Calculated properties

Crystal & Space group & Case & Functional & Frequency below which heat is carried (50%) [cm-1] & Frequency below which heat is carried (90%) [cm-1] \\
\hline
olivine-type nickel(III) phosphate & - & T = 300 K & r2SCAN+U & 71 & 178 \\
TaW & #227 & T = 600 K & r²SCAN & 112 & 161 \\
K3BAs2 & #15 & T = 300 K & r2SCAN+rVV10 & 29 & 78 \\
ZnNi9O10 & P-1 & at 300 K & r2SCAN+U & 81 & 238 \\
SrCuO2 & #63 & T = 300 K & r²SCAN & 65 & 194 \\
Sr2ZnSbP & #36 & T = 300 K & r2SCAN+rVV10 & 43 & 107 \\
CeCdAsO & #129 & T = 300 K & r²SCAN & 44 & 266 \\
Th3N4 (trithorium tetranitride) & #166 & T = 600 K & r²SCAN & 50 & 310 \\
NiSO4 (nickel sulphate) & #63 & T = 300 K & r2SCAN+U & 99 & 209 \\
BaCuP & #187 & T = 300 K & r²SCAN & 53 & 107 \\
Mg2Ga2Se4S & #164 & T = 600 K & r2SCAN+rVV10 & 54 & 108 \\
Ba2MgBiSb & Cmc21 & at 300 K & r2SCAN+rVV10 & 28 & 71 \\
BiMnO(PO4) & #14 & T = 300 K & r2SCAN+U & 41 & 191 \\
Ba3SbBO3 & #194 & T = 600 K & r2SCAN+rVV10 & 42 & 115 \\
betaII-lithium iron orthosilicate & - & T = 600 K & r2SCAN+U & 71 & 207 \\
stannite CuZn2GaSe4 & #121 & T = 300 K & r²SCAN & 37 & 82 \\